First-principles data

formula  symmetry  case  method  result
SbVO4  I41md  neutral O vacancy (next to 1 Sb and 2 V), 24-atom cell  PBE0  computed max. energy gap near EF 2.729 eV; computed energy gap between occupied and unoccupied states 2.729 eV; total magnetic moment per cell 8 μ_B; highest spin moment of any atom 1.646 μ_B
Ga2Al5N7  Imm2  As substituting for N (site 1 of 4), 7.14% As  HSE06  computed max. energy gap near EF 2.365 eV; computed energy gap between occupied and unoccupied states 2.365 eV
Sr4SnO6  R-3c  Ga_Sn defect, 1/4 substitution  LC-ωPBE  computed max. energy gap near EF 4.992 eV; computed energy gap between occupied and unoccupied states 4.691 eV; total magnetic moment per cell 1 μ_B; highest spin moment of any atom 0.167 μ_B
Zn5S2SeTe2  Cm  -  HSE06  computed max. energy gap near EF 1.947 eV; computed energy gap between occupied and unoccupied states 1.947 eV